Calculated properties

Cu2PtC6N8H6 [P-3m1], neutral copper vacancy, 69-atom supercell, referenced to the pure elements / r²SCAN+D3(BJ) / defect formation energy: 2.23 eV
Nb9Mo7 [Pm-3m], chromium substitutional on molybdenum (site 2 of 3), site fraction 1/14 / DFT (r2SCAN) / lattice constant a: 6.441 Å / mean distance from the doped site to its 8 nearest neighbours: 2.758 Å / change in volume per atom: -0.660 %
magnesium metasilicate ilmenite, bromine substitutional on oxygen, 4.17% Br doping / hybrid DFT (HSE06) / lattice constant c: 13.97 Å / mean distance from the doped site to its 3 nearest neighbours: 2.399 Å / change in volume per atom: 8.534 %
Hf2Ni12Si7 [P-3], Ge substituting for Si (6-fold site), 1 in 14 / DFT (r2SCAN) / lattice constant a: 9.170 Å / lattice constant c: 3.514 Å / mean distance from the doped site to its 6 nearest neighbours: 2.323 Å / change in volume per atom: 0.521 %
(100) CaRh2GaSi surface [I4mm], 4.1 Å thick / hybrid DFT (HSE06) / calculated band gap: 0.00 eV
Cr2TiW2N5 [P3m1] / TASK / density of states within about 0.4 eV of the Fermi level: 0.585 states/eV per atom
Li7AuN2 [Cmmm], carbon substitutional on nitrogen, site fraction 1/12 / r²SCAN+rVV10 / calculated gap between filled and empty levels: 0.000 eV
Ga7AlP6As2 [Cmm2] / GW (G0W0@HSE06) / calculated widest gap near the Fermi level: 2.058 eV / calculated gap between filled and empty levels: 2.058 eV